r2SCAN, harmonic gives LiBa$_3$Ti$_5$Ta$_3$O$_{21}$ [Cmc2$_1$] (element: Ti) an RMS displacement of Ti along one axis at 298 K (r2SCAN) of 0.07 angstrom.